Computed values

Formula & Space group & System & Theory & Remark & Result \\
\hline
vitreous Al$_{3}$O$_{3}$N & - & one H2 molecule, in the ring of 4 Al and 4 O forming one cell's limiting constriction, whose centre lies 1.89 Å from the nearest atom of the undistorted network, shortest contact 1.96 Å for H···O & r2SCAN+rVV10 & a learned potential made the glass; bonds of the glass change; for the intact gas, which may also react with the glass & jump distance 1.5 Å; maximum host-atom displacement between the endpoints of the migration step 1.1 Å; single-jump E$_{a}$ from the less stable side (coarser settings) 0.17 eV; barrier height of that single hop above the lower of its two minima, at coarser numerical settings 0.70 eV \\
AlCu$_{3}$ & Pmmn & 0.2 at.% Cu excess, a < b & RPBE + transition-state theory with r2SCAN vibrations & the same calculation in r2SCAN missed its lab check on diffusion in compounds; leaves out a mechanism that could be faster; a lower path may exist & diffusion activation energy Q in the b direction at 300 °C for net transport of entire formula units (not tracer diffusion) 2.11 eV; log10 D$_{b}$ of whole formula units (D$_{b}$ in cm²/s, net transport along b, not tracer) at 100 °C -26.9; log10 D$_{b}$ of whole formula units (D$_{b}$ in cm²/s, net transport along b, not tracer) at 300 °C -17.5; log10 D$_{b}$ of whole formula units (D$_{b}$ in cm²/s, net transport along b, not tracer) at 400 °C -14.8 \\